First-principles data

With r2SCAN+SOC, we obtain for Hf at the Ca position in Ca₂In₈Sn [Cmmm] (1 in 6) a density of states within about 0.4 eV of the Fermi energy of 0.461 states/eV per atom. Calculations on W2TiMoSi4 [Pmm2] with HSEsol yield a density of states within about 0.4 eV of the Fermi energy of 0.340 states/eV per atom. With r2SCAN+rVV10, we obtain for TaNi₇As₂ [I4/mmm] a density of states within about 0.4 eV of the Fermi energy of 0.651 states/eV per atom. With DFT-HSE06, we obtain for Nb substituting for W in D019 WIr3 [P63/mmc] (1 in 6) a density of states within about 0.4 eV of the Fermi energy of 0.407 states/eV per atom. With DFT-PBEsol, we obtain for the neutral Nb vacancy in TiNbZnSn [Pmmm] (32-atom cell) a density of states within about 0.4 eV of the Fermi energy of 0.564 states/eV per atom. With DFT-r2SCAN, we obtain for Ag substituting for Zn in Sc4Co3Zn [P4/mmm] (1 in 4) a density of states within about 0.4 eV of the Fermi energy of 0.488 states/eV per atom, a DOS spin polarization near E_F of 16.96 % and a maximum spin magnetic moment on a single atom of 1.210 Bohr magnetons. With DFT (LDA), we obtain for RuRh₅Pd₂ [I4/mmm] a density of states within about 0.4 eV of the Fermi energy of 1.316 states/eV per atom. Calculations on the neutral Ge vacancy in BaRu₂Ge₂ [Fddd] (30-atom cell) with DFT-HSE06 yield a density of states within about 0.4 eV of the Fermi energy of 0.255 states/eV per atom. With DFT-PBEsol, we obtain for a neutral Si vacancy in TiSi [Cmmm] (32-atom cell) a density of states within about 0.4 eV of the Fermi energy of 0.661 states/eV per atom. With r2SCAN+D3(BJ), we obtain for the neutral O vacancy in Ba₂La₄Sb₃O₂ [I4/mmm] (33-atom cell) a density of states within about 0.4 eV of the Fermi energy of 0.491 states/eV per atom. Calculations on the neutral Au vacancy in Co₂AuS₄ [I4₁/amd] (28-atom cell) with optB88-vdW yield a density of states within about 0.4 eV of the Fermi energy of 0.567 states/eV per atom. Calculations on I substituting for Br (site 1 of 2) in Sc4BBr3Cl2 [P-1] (1 in 9) with DFT-r2SCAN yield a density of states within about 0.4 eV of the Fermi energy of 0.379 states/eV per atom. With DFT-HSE06, we obtain for Cr₁₅Sb [Cm] (middle pair) a density of states within about 0.4 eV of the Fermi energy of 0.564 states/eV per atom. With DFT-r2SCAN, we obtain for Ag₇AuSn [Imm2] a density of states within about 0.4 eV of the Fermi energy of 0.257 states/eV per atom and an excess enthalpy over a mechanical mixture of I4/mmm Au₈Sn and I4/mmm Ag₈Sn of -23.49 meV/atom. With DFT-PBEsol, we obtain for Ba₃SrTiCoO₈ [Amm2] (remark: doubtful: the average over energy may be far from the value at the Fermi level itself, and can even change the other way) a density of states within about 0.4 eV of the Fermi energy of 0.329 states/eV per atom. With HSE12s, we obtain for Zr₂Pd₂Ag₂InAl [P-4m2] a density of states within about 0.4 eV of the Fermi energy of 0.337 states/eV per atom. Calculations on Pt at the Ir position in IrSn₂ [Fm-3m] (1 in 8) with optB86b-vdW yield a density of states within about 0.4 eV of the Fermi energy of 0.426 states/eV per atom. Calculations on a neutral Si-on-Au antisite (4-fold site) in Y₃Au₄Si₄ [Immm] (33-atom cell) with DFT-HSE06 yield a density of states within about 0.4 eV of the Fermi energy of 0.254 states/eV per atom. Calculations on Be at the Ni position in L12 Ni₃Fe (1 in 24) with DFT-PBEsol yield a density of states within about 0.4 eV of the Fermi energy of 0.866 states/eV per atom, a DOS spin polarization near E_F of -59.69 % and a maximum spin magnetic moment on a single atom of 2.897 Bohr magnetons. Calculations on USiO₄ [I4₁/a] with MVS (remark: doubtful) yield a density of states within about 0.4 eV of the Fermi energy of 0.346 states/eV per atom and a DOS spin polarization near E_F of 100 %. Calculations on a neutral Cu vacancy in YbCuSb [P63/mmc] (24-atom cell) with DFT-r2SCAN (remark: doubtful) yield a density of states within about 0.4 eV of the Fermi energy of 5.293 states/eV per atom. Calculations on neutral interstitial Te in Zr₃TaSe₇Te [Cm] (36-atom cell) with HSEsol yield a density of states within about 0.4 eV of the Fermi energy of 0.204 states/eV per atom. With HISS, we obtain for Sr2Pt5Ag5 [Pmmm] a density of states within about 0.4 eV of the Fermi energy of 0.255 states/eV per atom. Calculations on Hf₂Ge [I4/mcm] with r2SCAN+rVV10 yield a density of states within about 0.4 eV of the Fermi energy of 0.379 states/eV per atom. With DFT-r2SCAN, we obtain for the neutral Rh vacancy in Rh₄Pt [I4/m] (30-atom cell) a density of states within about 0.4 eV of the Fermi energy of 1.391 states/eV per atom. Calculations on TiAl₃ [I4/mmm] with DFT-r2SCAN yield a density of states within about 0.4 eV of the Fermi energy of 0.351 states/eV per atom. Calculations on BaBiO₃ [P-1] with DFT (LDA) yield a density of states within about 0.4 eV of the Fermi energy of 0.076 states/eV per atom. With SCAN+rVV10, we obtain for Ru₂NiB₂ [P4/mbm] a density of states within about 0.4 eV of the Fermi energy of 0.613 states/eV per atom. With DFT-HSE06, we obtain for L1₂-ordered Pt₃Ag a density of states within about 0.4 eV of the Fermi energy of 0.638 states/eV per atom. Calculations on Ga at the Si position in BaZnSi [P6₃/mmc] (25% Ga) with optB88-vdW yield a density of states within about 0.4 eV of the Fermi energy of 0.515 states/eV per atom. With rev-vdW-DF2, we obtain for Zr₂Pt₂Se₇Te [P3m1] a density of states within about 0.4 eV of the Fermi energy of 0.295 states/eV per atom. With DFT-PBEsol, we obtain for Ni at the Fe position in FePd₇ [Fm-3m] (1 in 4) a density of states within about 0.4 eV of the Fermi energy of 1.333 states/eV per atom, a DOS spin polarization near E_F of -30.14 %, a net μ_spin per cell of 20.61 Bohr magnetons and a maximum spin magnetic moment on a single atom of 3.316 Bohr magnetons.